First-principles data

We ran HISS on herzenbergite (SnS) (biaxially strained by +1.5% in the (001) plane) (remark: without LO-TO splitting) and found that its maximum zone-center phonon frequency (no LO-TO splitting) is 311 1/cm.